DFT results

With HSE06 (relaxed in HSE06) + transition-state theory with r2SCAN prefactors, we obtain for H_i in a-In-W-O (In:W = 5:1) (averaged over sites) (remark: a learned potential made the glass; not checked against measurements) a log10 of the lowest-barrier hop's rate per second (charge +1, the proton moves to another O, at 100 °C) of 3.3.

Calculations on an In atom (bonded to 6 O; to 5 O without the defect; 2.72 Å from the defect) at interstitial H (charge +1; as a hydroxyl; nearest metals In at 2.7 Å, In at 2.7 Å, In at 2.8 Å, Ga at 3.1 Å and In at 3.5 Å) in amorphous In-Ga oxide (In:Ga = 3:1) with r2SCAN (remark: not checked against measurements; a learned potential made the glass; without the cell's charged background, about 0.2 eV higher per unit of positive charge; with the core hole its sign may differ) yield an initial-state In 1s binding-energy shift (relative to its element's mean in the defect-free film) of 0.12 eV and an initial-state In 1s binding-energy shift (relative to the same atom without the defect) of 0.26 eV.

With LAK on r2SCAN geometries, we obtain for an O atom (bonded to 4 Zn; 3.73 Å from the defect) at interstitial H (charge +1; as a hydroxyl; nearest metals Zn at 2.3 Å, Zn at 2.5 Å, Ga at 2.6 Å, Zn at 2.8 Å and Zn at 2.9 Å) in amorphous GaZnO_x (Ga/Zn = 1/2) (remark: such values missed their lab check; a learned potential made the glass) a quadrupole coupling C_Q of ¹⁷O of -1.08 MHz.

Calculations on the band of the Si-O stretch of OH bonded to Si (mixed with the motion of the slab's own bonds; the lower in wavenumber of 2 such; 2 modes per cell) at the reacting site after the step O-SiMe3* + SiCl4 → O-SiCl3* + SiMe3Cl (earlier: SiMe3(NMe2) binds at O-H and loses NMe2 as HNMe2) on α-cristobalite SiO2(101) slab bearing 4.9 single silanols (≡Si-OH) per square nanometer of surface (simulation cell of 1.6 nm²) with r2SCAN+rVV10 (remark: the product may have lower forms) yield a mean length of the stretching bonds of 1.629 Å, a Cartesian force constant between the bond's two atoms (along the bond) of 26.5 eV/Å² and a share of the named motion in the band of 73 %.

With HSE06 on r2SCAN geometries, we obtain for an O atom (bonded to 3 Ga; 2.63 Å from the defect) at an O vacancy holding one H (charge +1; as H on metal; the missing O was bonded to 3 Ga; nearest metals Ga at 1.7 Å, Ga at 2.1 Å, Ga at 2.2 Å, Ga at 3.4 Å and Ga at 3.6 Å) in amorphous InGaO_x (In/Ga = 1/5) (remark: such values missed their lab check; a learned potential made the glass; the structure isn't a minimum in HSE06) a quadrupole coupling C_Q of ¹⁷O of 5.90 MHz.

Calculations on calcium replacing gallium paired with cadmium replacing gallium (CaGa–CdGa) in wurtzite GaN [#186] (charge -1, spin 1/2, about Cs symmetry, nucleus: Cd with 4 N at 2.15 to 2.18 Å, part of the defect, 2.18 Å from the atom with the most spin) with DD-PBE0 on HSE06 geometries (remark: the isotropic part lacks core polarization) yield an isotropic ¹¹¹Cd hyperfine coupling a of 188 MHz and an axial ¹¹¹Cd hyperfine coupling b (A∥ = a + 2b) of -13.3 MHz.

Calculations on an orthorhombic (Pca2_1) Hf0.5Zr0.5O2(001) ferroelectric capacitor with N-terminated TiN(111) electrodes at zero bias (8-cation-layer single-domain film, chemically ordered alloy, rock-salt TiN electrodes strained to match it, abrupt interfaces, polarization relative to cubic fluorite, O-enriched top interface (1/2 atom added per outermost cation), polarized toward the bottom electrode) with r2SCAN+rVV10 (remark: not checked against measurements; an electrode reconstructed) yield an out-of-plane polarization in the film's middle as a share of the bulk's of 119 %.

Calculations on Ti segregated to the Ir(111)/Ru(0001) coherent interface (interfacial solute density of one atom per 0.77 nm², 1:1 surface cells in coincidence at 0°, ruthenium layer strained by 0.5% and 0.5%) with PBEsol (remark: the same calculation in r2SCAN missed its lab check; an idealized interface, with no sites tried inside the Ru; the conductor would break within itself first) yield a Rice-Wang change in the work of separation per solute atom (negative if embrittling) (solute on the Ir fracture surface) of -0.55 eV.

Calculations on N2H4 adsorbed on bare wurtzite ZnO(10-10) (coverage 0.75 per nm², intact) with r2SCAN+rVV10 yield an adsorption energy (negative if bound) of -1.99 eV.

Calculations on C on As's site in Al2SbAs [P-4m2] (an ordered alloy, with the pure elements as reservoirs) with r2SCAN+rVV10 with HSE06 band edges (remark: not checked against measurements) yield a formation energy with Fermi level in mid gap of 2.28 eV and a most stable charge with Fermi level in mid gap of -1 e.

Calculations on the band of the antisymmetric deformation of CH3 bonded to Si (mixed with the umbrella of CH3 bonded to N; 4 modes per cell) at the reacting site after the step SiMe2(NMe2)2 → SiMe2(NMe2)* + NMe2* on clean (-111) facet of m-HfO2 (simulation cell of 1.3 nm²) with PBEsol (remark: not checked against measurements; the product may have lower forms) yield an infrared intensity (per cell, field normal to the surface) of 2.8 km/mol.

Calculations on C on Si's site next to S on C's site in 4H-SiC [P63mc] (in its lowest form at each charge) with r2SCAN (remark: not checked against measurements) yield a relaxation volume (charge 0) of 1.9 Å³, a slope of the formation energy with tensile biaxial strain in the (001) plane (charge 0) of -112 meV/%, a slope of the formation energy with tensile strain under uniaxial stress along [100] (charge 0, minimum over orientations) of -94 meV/% and a slope of the formation energy with tensile strain under uniaxial stress along [100] (charge 0, maximum over orientations) of 53 meV/%.

Calculations on nitrogen replacing oxygen paired with yttrium replacing zirconium (NO–YZr) in monoclinic ZrO2 (charge +1, spin 1/2, on the O site with 3 Zr at a mean 2.09 Å, about C1 symmetry, nucleus: Zr with 6 O at 2.07 to 2.28 Å and 1 N at 2.28 Å, 2.28 Å from the atom with the most spin) with PBEsol on HSE06 geometries yield a quadrupole coupling eQVzz/h of ⁹¹Zr of 27.6 MHz and a net spin on the atom (in its Voronoi cell) of -0.004 electrons.

With r2SCAN with half a core hole, we obtain for an O atom (neighbours Ga at 1.79 Å (which has 4 O), Zn at 1.87 Å (4 O), In at 2.15 Å (5 O)) in low-density amorphous structure of InGaZnO4 at 5.24 grams per cubic centimetre (sample 6, generated by quenching, no defect introduced, smeared by 1 eV, energy axis anchored to the peak position measured for ZnO) (remark: not checked against measurements; a learned potential made the glass) a peak cross-section of the O K-edge absorption (1st of 2 peaks) of 1.16 Mb and a peak cross-section of the O K-edge absorption (2nd of 2 peaks) of 0.59 Mb.

With RPBE//rev-vdW-DF2, we obtain for the reaction cyclo[CCHCHCHCHCH]* → cyclo[CCCHCHCHCH]* + H* on Ru/Si-terminated CsCl-type RuSi(110) precovered with 12.3 Si per nm² (A = 0.97 nm²) (remark: the barrier may be too high, as the path starts above the reactants' lowest state; the surface itself rearranges) a reverse activation barrier from the separately adsorbed products of 1.25 eV and an energy of the transition state less that on the clean surface, both relative to the gas of -0.25 eV.

With PBEsol on r2SCAN geometries, we obtain for Ni on Os's site in OsAl [Pm-3m] (remark: not checked against measurements) a solution energy (against bulk Ni and bulk Os) of -0.59 eV.